Calculated properties

Crystal & Symmetry & System & Theory & Remark & Defect–dislocation binding energy at E_F = E_V + 0.52 eV, positive for attraction [eV] & Defect–dislocation binding energy at E_F = E_V + 1.72 eV, positive for attraction [eV] \\
\hline
SiC & F-43m & interstitial Al at the Si core of the 90° Shockley partial, Burgers vector 1/6⟨112⟩, line along ⟨110⟩, glide plane (111), core structure: glide set, with the double-period reconstruction, one defect per 12.3 Å of line & DFT (r2SCAN) & this method missed its lab check in Si & 0.93 & 2.79 \\